ωB97X-D3(BJ) predicts that the reactant complex of the gas-phase reaction CoCp(CO) + Si(OH)3(Si(OH)3) → Co(Si(OH)3)2Cp(CO) (triplet; second reactant: a molecular model of an oxygen vacancy, which is an Si-Si bond; surface modeled: silica) has a S − ΣS(free reactants) at 298 K, 1 bar of -179.1 J/(mol K), an additional inter-reactant Co–O bond distance of 2.22 Å, a Mayer bond order of the additional Co–O bond between the two reactants of 0.23, a Σq_Hirshfeld (atoms of reactant 1) of -0.10 e and a net spin population on the first reactant fragment of 1.95.
ωB97X-D3(BJ) predicts that the pre-reactive complex of the abstraction Al(C2H5)3 + CF3 → Al(C2H4)(C2H5)2 + CHF3 in the gas phase (doublet) has a S − ΣS(free reactants) at 298 K, 1 bar of -139.3 J/(mol K), a Σq_Hirshfeld (atoms of reactant 1) of -0.14 e and a net spin population on the first reactant fragment of 0.03.
ωB97X-D3(BJ) gives the product complex of the gas-phase protolysis Ir(acac)3 + HI → Ir(acac)2I + Hacac (singlet; Hacac: acetylacetone (enol), acac: acetylacetonate) a S − ΣS(free reactants) at 298 K, 1 bar of -130.2 J/(mol K) and a Σq_Hirshfeld (atoms of reactant 1) of 0.16 e.